First-principles data

Within r2SCAN+rVV10, the V_W^{×} defect (next to 2 Se and 4 Te) in monoclinic SeTeW in Cm, No. 8 (24-atom cell, from the pure elements) (remark: doubtful: it includes the strain energy of another functional's geometry) is found to have a defect formation energy of 2.72 eV.